## TiOCl in Pmmn, No. 59
BLYP results
remark: it relaxed far from the starting structure
ΔE$_{f}$: -2.42 eV atom⁻¹
measured: formation enthalpy -180 kcal/mol, or -2.6 eV/atom (298 K)

## CuHg(SeO$_{3}$)$_{2}$ in P2$_{1}$/c, No. 14
r²SCAN+rVV10 results
calculated minimum direct energy gap: 1.71 eV